Crystal, Space group, Case, Method, Remark, ε(2-/1-) − E_v [eV], E_c − ε(2-/1-) [eV]
quartz (silicon(IV) oxide), "P3_221, trigonal", "substitutional Pb on the Si site, net spin 1 μB at charge -1 and 0 μB at charge -2", r²SCAN, this method missed its lab check, 4.16, 2.45